| compound | case | functional | remark | result |
|---|---|---|---|---|
| *CH₃C(C)C(CH)CH₃ → *CH₃C(C)C(C)CH₃ + *H over Ru(0001) | - | harmonic transition-state theory on RPBE//rev-vdW-DF2 | - | base-10 logarithm of the forward reaction rate constant in s⁻¹ at 200 °C 11.0; base-10 logarithm of the forward reaction rate constant in s⁻¹ at 300 °C 11.4; base-10 logarithm of the forward reaction rate constant in s⁻¹ at 400 °C 11.7; log10 of the reverse rate coefficient in s⁻¹ per surface site at 300 °C, for unit coverages of the reacting species 8.2 |
| the reaction PF3* → PF2* + F* on Mo(110) | - | harmonic transition-state theory on optB88-vdW//rev-vdW-DF2 | the same calculation in rev-vdW-DF2 missed its lab check on barriers | base-10 logarithm of the forward reaction rate constant in s⁻¹ at 200 °C 10.1; base-10 logarithm of the forward reaction rate constant in s⁻¹ at 300 °C 10.6; base-10 logarithm of the forward reaction rate constant in s⁻¹ at 400 °C 11.0; log10 of the reverse rate coefficient in s⁻¹ per surface site at 300 °C, for unit coverages of the reacting species 1.1; reactive sticking coefficient at 300 °C (log10) 0.0 |
| MoCl₂(ads) → MoCl(ads) + Cl(ads) on Si-terminated tetragonal MoSi₂(112) | - | harmonic transition-state theory on optB88-vdW//rev-vdW-DF2 | the same calculation in rev-vdW-DF2 missed its lab check on barriers | base-10 logarithm of the forward reaction rate constant in s⁻¹ at 200 °C 5.7; base-10 logarithm of the forward reaction rate constant in s⁻¹ at 300 °C 6.9; base-10 logarithm of the forward reaction rate constant in s⁻¹ at 400 °C 7.8; log10 of the reverse rate coefficient in s⁻¹ per surface site at 300 °C, for unit coverages of the reacting species 4.1 |
| transfer of one H atom from adsorbed Cp to the Rh(211) surface to leave adsorbed cyclo[CCHCHCHCH] | - | harmonic transition-state theory on rev-vdW-DF2 | this method missed its lab check on barriers | base-10 logarithm of the forward reaction rate constant in s⁻¹ at 200 °C 6.8; base-10 logarithm of the forward reaction rate constant in s⁻¹ at 300 °C 8.0; base-10 logarithm of the forward reaction rate constant in s⁻¹ at 400 °C 8.8; log10 of the reverse rate coefficient in s⁻¹ per surface site at 300 °C, for unit coverages of the reacting species 7.4 |
| SiClCH₃(ads) → CH₃(ads) + SiCl(ads) on δ-Ni₂Si(100) with Ni termination, axes b < a < c | - | harmonic transition-state theory on r2SCAN+rVV10//rev-vdW-DF2 | the same calculation in rev-vdW-DF2 missed its lab check on barriers | base-10 logarithm of the forward reaction rate constant in s⁻¹ at 200 °C 4.2; base-10 logarithm of the forward reaction rate constant in s⁻¹ at 300 °C 5.7; base-10 logarithm of the forward reaction rate constant in s⁻¹ at 400 °C 6.8; log10 of the reverse rate coefficient in s⁻¹ per surface site at 300 °C, for unit coverages of the reacting species 10.6 |
| CH₃C(CH₃)O(ads) → CH₃CCH₃(ads) + O(ads) on Al-terminated γ-TiAl(110) | - | harmonic transition-state theory on r2SCAN+rVV10//rev-vdW-DF2 | the same calculation in rev-vdW-DF2 missed its lab check on barriers; the slab's lower magnetic state isn't used | base-10 logarithm of the forward reaction rate constant in s⁻¹ at 200 °C 11.7; base-10 logarithm of the forward reaction rate constant in s⁻¹ at 300 °C 12.0; base-10 logarithm of the forward reaction rate constant in s⁻¹ at 400 °C 12.3; reactive sticking coefficient at 300 °C (log10) 0.0 |
| the reaction OH* → H* + O* on N/Ti-terminated TiN(100) | - | harmonic transition-state theory on optB88-vdW//rev-vdW-DF2 | the same calculation in rev-vdW-DF2 missed its lab check on barriers | base-10 logarithm of the forward reaction rate constant in s⁻¹ at 200 °C 1.0; base-10 logarithm of the forward reaction rate constant in s⁻¹ at 300 °C 2.9; base-10 logarithm of the forward reaction rate constant in s⁻¹ at 400 °C 4.2; log10 of the reverse rate coefficient in s⁻¹ per surface site at 300 °C, for unit coverages of the reacting species 6.2 |
| the reaction Ir(EtCp)(CO)2* → Ir(cyclo[C(CHCH3)CHCHCHCH])(CO)2* + H* on Ir(111) | - | harmonic transition-state theory on r2SCAN+rVV10//rev-vdW-DF2 | the same calculation in rev-vdW-DF2 missed its lab check on barriers | base-10 logarithm of the forward reaction rate constant in s⁻¹ at 200 °C 8.2; base-10 logarithm of the forward reaction rate constant in s⁻¹ at 300 °C 9.1; base-10 logarithm of the forward reaction rate constant in s⁻¹ at 400 °C 9.7; log10 of the reverse rate coefficient in s⁻¹ per surface site at 300 °C, for unit coverages of the reacting species 1.2; reactive sticking coefficient at 300 °C (log10) 0.0 |
| reaction CoCp2* → Co(Cp)* + (Cp)* on Al/Co-terminated CoAl(110) | - | harmonic transition-state theory on RPBE//rev-vdW-DF2 | the program warned about an electronic state; the saddle has no imaginary mode on a rigid slab; DFT didn't follow the whole path; the reactant is unbound in this method, so this means little | base-10 logarithm of the forward reaction rate constant in s⁻¹ at 200 °C 3.0; base-10 logarithm of the forward reaction rate constant in s⁻¹ at 300 °C 4.6; base-10 logarithm of the forward reaction rate constant in s⁻¹ at 400 °C 5.8 |
| the reaction CH3CH2CH2CH3* → CH3CH2CH2CH2* + H* on Ni/Si-terminated NiSi(111) | - | harmonic transition-state theory on rev-vdW-DF2 | this method missed its lab check on barriers | base-10 logarithm of the forward reaction rate constant in s⁻¹ at 200 °C 0.0; base-10 logarithm of the forward reaction rate constant in s⁻¹ at 300 °C 2.0; base-10 logarithm of the forward reaction rate constant in s⁻¹ at 400 °C 3.4; log10 of the reverse rate coefficient in s⁻¹ per surface site at 300 °C, for unit coverages of the reacting species -4.8; reactive sticking coefficient at 300 °C (log10) -10.0 |
| CH₃CH₂CHC* → CH₃CHCHC* + H* on Al/Rh-terminated RhAl(110) | - | harmonic transition-state theory on rev-vdW-DF2 | this method missed its lab check on barriers | base-10 logarithm of the forward reaction rate constant in s⁻¹ at 200 °C 5.3; base-10 logarithm of the forward reaction rate constant in s⁻¹ at 300 °C 6.6; base-10 logarithm of the forward reaction rate constant in s⁻¹ at 400 °C 7.5; log10 of the reverse rate coefficient in s⁻¹ per surface site at 300 °C, for unit coverages of the reacting species 7.3 |
| surface decomposition of CH₃NH₂* to CH₂NH₂* + H* on the Si termination of TiSi₂(111) in the C54 phase | - | harmonic transition-state theory on RPBE//rev-vdW-DF2 | the barrier may be too low, as DFT didn't follow the whole path | base-10 logarithm of the forward reaction rate constant in s⁻¹ at 200 °C -1.8; base-10 logarithm of the forward reaction rate constant in s⁻¹ at 300 °C 0.6; base-10 logarithm of the forward reaction rate constant in s⁻¹ at 400 °C 2.4; log10 of the reverse rate coefficient in s⁻¹ per surface site at 300 °C, for unit coverages of the reacting species 3.0; reactive sticking coefficient at 300 °C (log10) -15.0 |
| reaction Mo(N(CH3)2)2(NH3)* → Mo(N(CH3)2)2* + NH3* on Mo/N-terminated β-Mo2N(001) | - | harmonic transition-state theory on r2SCAN+rVV10//rev-vdW-DF2 | the same calculation in rev-vdW-DF2 missed its lab check on barriers | base-10 logarithm of the forward reaction rate constant in s⁻¹ at 200 °C 1.7; base-10 logarithm of the forward reaction rate constant in s⁻¹ at 300 °C 4.2; base-10 logarithm of the forward reaction rate constant in s⁻¹ at 400 °C 5.9 |
| carbon-depositing step CCHC* → CHC* + C* on the (0001) face of cobalt | - | harmonic transition-state theory on r2SCAN+rVV10//rev-vdW-DF2 | the same calculation in rev-vdW-DF2 missed its lab check on barriers; the barrier may be too low, as DFT didn't follow the whole path | base-10 logarithm of the forward reaction rate constant in s⁻¹ at 200 °C 1.8; base-10 logarithm of the forward reaction rate constant in s⁻¹ at 300 °C 3.8; base-10 logarithm of the forward reaction rate constant in s⁻¹ at 400 °C 5.3; log10 of the reverse rate coefficient in s⁻¹ per surface site at 300 °C, for unit coverages of the reacting species 4.7 |
| the reaction SiO* → O* + Si* on Si-terminated Mo3Si(110) | - | harmonic transition-state theory on optB88-vdW//rev-vdW-DF2 | the same calculation in rev-vdW-DF2 missed its lab check on barriers | base-10 logarithm of the forward reaction rate constant in s⁻¹ at 200 °C 4.9; base-10 logarithm of the forward reaction rate constant in s⁻¹ at 300 °C 6.3; base-10 logarithm of the forward reaction rate constant in s⁻¹ at 400 °C 7.2; log10 of the reverse rate coefficient in s⁻¹ per surface site at 300 °C, for unit coverages of the reacting species 7.6; reactive sticking coefficient at 300 °C (log10) 0.0 |
| the reaction WOCl4* + SiH3* → WOCl3* + SiH3Cl* on Si-terminated tetragonal WSi2(112) | - | harmonic transition-state theory on optB88-vdW//rev-vdW-DF2 | the same calculation in rev-vdW-DF2 missed its lab check on barriers; further bonds break past the saddle | log10 of the forward rate constant in s⁻¹ at 200 °C, per site at unit coverages -0.6; log10 of the forward rate constant in s⁻¹ at 300 °C, per site at unit coverages 1.5; log10 of the forward rate constant in s⁻¹ at 400 °C, per site at unit coverages 3.0 |
| elementary step C5H6* → C5H5* + H* on the Co/Si-terminated (100) surface of CoSi | - | harmonic transition-state theory on optB88-vdW//rev-vdW-DF2 | the same calculation in rev-vdW-DF2 missed its lab check on barriers | base-10 logarithm of the forward reaction rate constant in s⁻¹ at 200 °C 7.9; base-10 logarithm of the forward reaction rate constant in s⁻¹ at 300 °C 9.0; base-10 logarithm of the forward reaction rate constant in s⁻¹ at 400 °C 9.7; log10 of the reverse rate coefficient in s⁻¹ per surface site at 300 °C, for unit coverages of the reacting species 7.9; reactive sticking coefficient at 300 °C (log10) 0.0 |
| *CH₃C(CH₂)CH₂ → *CH₃C(CH)CH₂ + *H on RuAl(100) (Al-terminated) | - | harmonic transition-state theory on RPBE//rev-vdW-DF2 | - | base-10 logarithm of the forward reaction rate constant in s⁻¹ at 200 °C -0.8; base-10 logarithm of the forward reaction rate constant in s⁻¹ at 300 °C 1.7; base-10 logarithm of the forward reaction rate constant in s⁻¹ at 400 °C 3.4; log10 of the reverse rate coefficient in s⁻¹ per surface site at 300 °C, for unit coverages of the reacting species 6.5 |
| hydrogen loss from EtCp on Ni(111) (EtCp_ad → cyclo[C(CHCH₃)CHCHCHCH]_ad + H_ad) | - | harmonic transition-state theory on RPBE//rev-vdW-DF2 | - | base-10 logarithm of the forward reaction rate constant in s⁻¹ at 200 °C 7.2; base-10 logarithm of the forward reaction rate constant in s⁻¹ at 300 °C 8.1; base-10 logarithm of the forward reaction rate constant in s⁻¹ at 400 °C 8.8; log10 of the reverse rate coefficient in s⁻¹ per surface site at 300 °C, for unit coverages of the reacting species 7.9 |
| *CH₂NH → *CHNH + *H over W(110) | - | harmonic transition-state theory on rev-vdW-DF2 | this method missed its lab check on barriers | base-10 logarithm of the forward reaction rate constant in s⁻¹ at 200 °C 11.0; base-10 logarithm of the forward reaction rate constant in s⁻¹ at 300 °C 11.4; base-10 logarithm of the forward reaction rate constant in s⁻¹ at 400 °C 11.7; log10 of the reverse rate coefficient in s⁻¹ per surface site at 300 °C, for unit coverages of the reacting species 4.5; reactive sticking coefficient at 300 °C (log10) 0.0 |
| the reaction Hdmap* → dmap* + H* on Cu(111) | Hdmap: 1-dimethylamino-2-propanol, dmap: 1-dimethylamino-2-propoxide | harmonic transition-state theory on rev-vdW-DF2 | this method missed its lab check on barriers | base-10 logarithm of the forward reaction rate constant in s⁻¹ at 200 °C 3.6; base-10 logarithm of the forward reaction rate constant in s⁻¹ at 300 °C 5.1; base-10 logarithm of the forward reaction rate constant in s⁻¹ at 400 °C 6.2; log10 of the reverse rate coefficient in s⁻¹ per surface site at 300 °C, for unit coverages of the reacting species 3.0; reactive sticking coefficient at 300 °C (log10) -5.8 |
| CNH* dissociation into NH* and C* on the Co/Si-terminated CoSi₂(110) surface | - | harmonic transition-state theory on RPBE//rev-vdW-DF2 | - | base-10 logarithm of the forward reaction rate constant in s⁻¹ at 200 °C -4.4; base-10 logarithm of the forward reaction rate constant in s⁻¹ at 300 °C -1.8; base-10 logarithm of the forward reaction rate constant in s⁻¹ at 400 °C 0.1; log10 of the reverse rate coefficient in s⁻¹ per surface site at 300 °C, for unit coverages of the reacting species -1.7 |
| cyclo[C(CCH₂)CHCHCHCH]* + * → cyclo[C(CCH)CHCHCHCH]* + H* on IrAl(110) (Al/Ir-terminated) | - | harmonic transition-state theory on optB88-vdW//rev-vdW-DF2 | the same calculation in rev-vdW-DF2 missed its lab check on barriers | base-10 logarithm of the forward reaction rate constant in s⁻¹ at 200 °C 6.5; base-10 logarithm of the forward reaction rate constant in s⁻¹ at 300 °C 7.6; base-10 logarithm of the forward reaction rate constant in s⁻¹ at 400 °C 8.4; log10 of the reverse rate coefficient in s⁻¹ per surface site at 300 °C, for unit coverages of the reacting species 4.5; reactive sticking coefficient at 300 °C (log10) 0.0 |
| reaction Al(CH3CH(CH2)CH3)3* → Al(CH3CH(CH2)CH3)2* + CH3CH(CH2)CH3* on Al-terminated θ-CuAl2(001) precovered with 1.1 acac per nm² | 1.83 nm² cell, acac: acetylacetonate | harmonic transition-state theory on r2SCAN+rVV10//rev-vdW-DF2 | the same calculation in rev-vdW-DF2 missed its lab check on clean surfaces' barriers; the surface itself rearranges; the barrier may be too high, as the path starts above the reactants' lowest state; the layer rearranges into a higher form than its reference, and a lower one may exist; may be too fast, as any rise to the separated fragments isn't counted | base-10 logarithm of the forward reaction rate constant in s⁻¹ at 200 °C 5.8; base-10 logarithm of the forward reaction rate constant in s⁻¹ at 300 °C 6.9; base-10 logarithm of the forward reaction rate constant in s⁻¹ at 400 °C 7.7 |